Q: What does r2SCAN+rVV10 give for Hg7BeSe8 in P-42m?
A: The density is 7.82 g/cm^3, the cohesive energy is 2.22 eV per atom and the electronic DOS g(EF) is 0.003 per eV per atom.

Q: What does r²SCAN give for Li2BaSiO4 in P63cm?
A: The decomposition energy for loss of solid SiO2 is 2.08 eV per formula unit of SiO₂.